Relaxed structures from a DFT study of N on O's site in amorphous Ga-Zn oxide (Ga:Zn = 1:1)

They can include metastable forms and reference structures, such as a clean host or a free molecule. Learned potentials proposed many of the starting structures, and made any amorphous part.

A periodic cell (Ga36NO89Zn36, charge -1), relaxed in r2SCAN:
162
Lattice="12.5286 0 0 0 12.5286 0 0 0 12.5286" pbc="T T T"
Ga 11.94 6.274 0.008
Zn 9.153 4.642 0.051
O 8.833 9.974 0.052
O 2.351 2.58 0.246
Ga 2.598 7.362 0.217
O 4.38 0.541 0.456
O 7.4 1.138 0.469
Ga 11.712 3.084 0.54
O 3.327 5.463 0.536
O 9.859 2.797 0.604
O 1.715 9.008 0.566
O 4.306 8.417 0.68
O 5.571 3.851 1.048
O 12.46 4.766 1.101
O 11.425 7.759 1.104
O 12.048 10.538 1.053
Ga 6.911 6.457 1.463
Ga 7.846 9.75 1.6
O 7.961 7.908 1.731
Ga 0.297 8.904 1.687
Zn 9.019 1.434 1.774
Zn 6.254 2.256 1.76
O 8.38 5.332 1.784
O 12.325 1.947 1.87
Zn 11.956 12.309 1.884
Zn 9.768 7.217 1.971
Ga 4.266 4.744 2.087
Ga 4.295 9.587 2.077
O 6.084 10.209 2.114
O 9.995 12.414 2.123
Zn 1.73 2.305 2.231
O 1.786 6.989 2.156
Zn 4.169 0.162 2.429
Ga 1.166 5.3 2.421
O 3.256 11.019 2.454
O 5.449 6.28 2.564
O 2.547 4.122 2.716
O 5.987 0.701 2.934
O 7.903 2.567 3.021
O 8.569 10.193 3.235
O 3.068 1.456 3.318
Ga 8.527 4.304 3.364
Zn 11.231 2.625 3.477
O 0.677 9.143 3.495
O 0.488 12.217 3.502
O 5.1 3.801 3.631
O 10.308 4.25 3.632
O 3.99 8.68 3.749
Zn 1.808 10.88 3.744
Zn 6.524 11.23 3.695
O 10.304 7.491 3.819
Ga 9.605 11.743 3.805
Ga 5.405 7.511 3.937
Zn 2.088 7.799 3.936
O 0.437 5.355 4.14
Ga 6.996 1.482 4.365
Zn 8.755 8.56 4.437
O 10.561 0.967 4.549
Ga 3.908 2.592 4.45
Zn 11.563 8.934 4.523
O 0.364 2.457 4.553
Zn 11.092 5.84 4.606
O 6.826 8.345 4.639
O 7.95 12.37 4.623
O 7.633 5.222 4.703
Ga 12.412 0.695 4.866
O 10.594 10.573 4.872
Ga 5.848 4.84 4.964
Ga 1.152 3.99 5.17
O 4.741 6.32 5.191
O 5.294 1.699 5.399
O 5.528 11.203 5.389
O 2.916 3.669 5.525
Zn 4.191 9.817 5.517
O 2.429 10.569 5.569
O 7.79 2.382 5.86
O 2.225 7.547 5.883
Zn 9.522 1.593 6.151
O 11.939 7.943 6.191
Zn 4.535 0.067 6.257
O 10.484 5.425 6.423
O 8.976 7.864 6.44
Zn 8.58 5.819 6.463
Zn 7.403 11.711 6.452
O 12.497 12.442 6.548
O 5.565 4.082 6.585
Ga 3.792 6.984 6.649
Zn 6.873 8.185 6.563
Zn 10.773 11.24 6.634
O 2.771 0.524 6.774
Ga 6.305 2.397 6.995
O 0.821 4.333 6.956
O 4.722 8.549 6.998
Ga 1.611 11.47 6.962
Ga 0.994 8.258 7.099
O 10.883 2.519 7.157
O 9.264 12.392 7.169
Ga 11.523 4.227 7.333
Zn 2.826 4.057 7.424
O 6.881 6.388 7.412
Ga 10.552 7.963 7.401
O 7.149 9.963 7.45
O 6.308 0.558 7.565
O 0.603 10.002 7.612
Zn 11.913 1.184 7.998
O 3.799 5.716 8.006
O 10.356 9.842 8.002
Ga 5.678 5.103 8.165
O 3.745 2.612 8.353
Ga 2.457 1.268 8.482
Zn 5.427 9.385 8.59
Ga 8.605 9.885 8.574
O 1.404 7.541 8.72
O 6.353 3.25 8.767
O 1.827 11.963 8.837
O 4.872 11.22 8.918
O 0.847 2.017 9.025
O 8.899 5.288 8.954
O 11.062 7.314 9.043
Zn 9.447 0.294 9.079
Zn 12.013 10.557 9.134
O 11.676 4.514 9.162
Ga 6.418 12.23 9.212
Zn 7.708 6.815 9.258
O 11.391 12.422 9.44
Zn 8.213 3.582 9.489
O 8.048 11.399 9.616
Zn 2.391 6.237 9.664
Ga 4.91 2.349 9.794
O 8.354 8.529 9.773
Ga 3.315 11.574 9.823
O 9.076 1.927 9.897
O 6.037 5.8 9.865
Ga 10.447 5.765 9.861
Ga 0.417 3.547 10.027
Zn 0.137 7.963 10.159
O 3.415 0.945 10.292
O 1.973 4.439 10.366
O 5.719 8.743 10.391
O 6.082 1.014 10.476
Zn 0.005 0.727 10.762
O 12.104 9.723 10.88
O 3.442 7.122 11.005
Ga 5.234 7.073 10.964
O 4.59 3.65 11.056
Zn 7.552 9.769 11.113
O 3.001 10.497 11.174
O 12.2 2.577 11.389
O 7.718 3.828 11.479
O 0.89 6.838 11.636
Zn 8.521 1.98 11.67
N 10.42 5.713 11.694
Zn 4.617 9.739 11.785
O 6.152 10.959 11.811
Ga 2.95 4.087 11.906
Ga 6.063 4.442 11.857
Zn 1.178 10.518 12.002
Ga 2.794 0.928 12.1
O 1.204 12.518 12.055
Ga 6.017 0.177 12.205
O 6.258 6.26 12.306
Zn 10.723 9.818 12.348

A periodic cell (Ga36NO89Zn36, charge -1), relaxed in HSE06:
162
Lattice="12.5286 0 0 0 12.5286 0 0 0 12.5286" pbc="T T T"
Ga 11.949 6.269 0.018
Zn 9.154 4.646 0.055
O 8.831 9.982 0.059
O 2.362 2.577 0.227
Ga 2.599 7.365 0.223
O 4.378 0.536 0.444
O 7.39 1.137 0.458
Ga 11.712 3.09 0.542
O 3.328 5.46 0.534
O 9.862 2.789 0.603
O 1.708 9.005 0.569
O 4.296 8.429 0.684
O 5.557 3.839 1.048
O 12.468 4.766 1.108
O 11.437 7.746 1.116
O 12.041 10.537 1.056
Ga 6.912 6.459 1.456
Ga 7.849 9.744 1.605
O 7.969 7.903 1.708
Ga 0.292 8.909 1.682
Zn 9.004 1.424 1.762
Zn 6.259 2.249 1.76
O 8.363 5.323 1.783
O 12.329 1.961 1.871
Zn 11.946 12.303 1.903
Zn 9.775 7.229 1.979
Ga 4.268 4.75 2.082
Ga 4.305 9.585 2.084
O 6.09 10.199 2.114
O 9.99 12.417 2.139
Zn 1.744 2.319 2.202
O 1.802 6.981 2.163
Zn 4.161 0.167 2.416
Ga 1.172 5.302 2.424
O 3.272 11.012 2.47
O 5.454 6.284 2.557
O 2.553 4.127 2.703
O 5.983 0.698 2.939
O 7.897 2.561 3.022
O 8.565 10.191 3.235
O 3.071 1.468 3.303
Ga 8.519 4.297 3.356
Zn 11.242 2.627 3.486
O 0.675 9.141 3.488
O 0.482 12.213 3.513
O 5.097 3.814 3.63
O 10.297 4.242 3.614
Zn 1.811 10.884 3.748
Zn 6.518 11.239 3.69
O 10.306 7.489 3.827
O 4.005 8.675 3.751
Ga 9.597 11.739 3.812
Ga 5.411 7.502 3.937
Zn 2.096 7.811 3.934
O 0.435 5.333 4.135
Ga 6.994 1.478 4.365
Ga 3.909 2.6 4.433
Zn 8.764 8.567 4.448
Zn 11.572 8.928 4.533
O 10.559 0.961 4.555
O 0.352 2.447 4.577
Zn 11.087 5.819 4.596
O 6.838 8.317 4.636
O 7.947 12.369 4.621
O 7.631 5.202 4.702
Ga 12.403 0.689 4.872
O 10.579 10.563 4.873
Ga 5.848 4.836 4.967
Ga 1.147 3.977 5.173
O 4.747 6.318 5.191
O 5.291 1.71 5.389
O 5.522 11.208 5.386
O 2.911 3.664 5.509
Zn 4.192 9.816 5.52
O 2.436 10.583 5.574
O 7.784 2.369 5.861
O 2.23 7.56 5.89
Zn 4.533 0.082 6.249
Zn 9.523 1.591 6.159
O 11.941 7.957 6.213
O 10.487 5.4 6.412
Zn 8.589 5.823 6.453
O 8.987 7.863 6.455
Zn 7.391 11.716 6.454
O 12.494 12.434 6.548
O 5.565 4.083 6.585
Ga 3.797 6.988 6.643
Zn 6.876 8.179 6.559
Zn 10.758 11.242 6.63
O 2.769 0.524 6.787
Ga 6.302 2.4 6.989
O 0.821 4.317 6.953
O 4.729 8.545 6.997
Ga 1.611 11.474 6.965
Ga 0.999 8.261 7.111
O 10.882 2.515 7.171
O 9.255 12.391 7.173
Ga 11.527 4.219 7.334
Zn 2.844 4.058 7.405
O 6.891 6.383 7.411
Ga 10.556 7.978 7.417
O 7.15 9.959 7.445
O 6.292 0.565 7.564
O 0.618 10.003 7.623
Zn 11.927 1.183 7.996
O 3.805 5.72 7.993
O 10.349 9.85 8.009
Ga 5.681 5.111 8.16
O 3.735 2.615 8.362
Ga 2.458 1.268 8.489
Zn 5.429 9.389 8.59
Ga 8.597 9.888 8.57
O 1.399 7.54 8.726
O 6.347 3.255 8.757
O 1.83 11.965 8.835
O 4.87 11.219 8.922
O 0.851 2.017 9.038
O 8.908 5.287 8.972
Zn 9.445 0.289 9.087
O 11.055 7.314 9.053
Zn 12.015 10.569 9.135
O 11.686 4.517 9.158
Ga 6.406 12.235 9.208
Zn 7.715 6.81 9.258
O 11.389 12.431 9.442
Zn 8.201 3.583 9.495
O 8.033 11.4 9.604
Zn 2.392 6.247 9.674
Ga 4.912 2.36 9.787
O 8.342 8.539 9.767
Ga 3.313 11.575 9.818
O 9.05 1.92 9.896
O 6.035 5.809 9.856
Ga 10.456 5.758 9.867
Ga 0.42 3.553 10.03
Zn 0.132 7.961 10.167
O 3.416 0.939 10.284
O 1.969 4.446 10.373
O 5.714 8.733 10.39
O 6.067 1.015 10.467
Zn 0.011 0.745 10.759
O 12.104 9.729 10.877
O 3.447 7.12 11.017
Ga 5.235 7.067 10.961
O 4.594 3.653 11.053
Zn 7.554 9.782 11.112
O 3.003 10.497 11.163
O 12.203 2.59 11.394
O 7.713 3.836 11.486
O 0.891 6.842 11.646
Zn 8.527 1.998 11.675
N 10.441 5.696 11.697
Zn 4.615 9.733 11.774
O 6.146 10.965 11.805
Ga 2.955 4.091 11.901
Ga 6.059 4.435 11.872
Zn 1.185 10.514 11.996
O 1.214 12.518 12.039
Ga 2.797 0.927 12.085
Ga 6.011 0.178 12.191
O 6.249 6.251 12.306
Zn 10.722 9.842 12.339
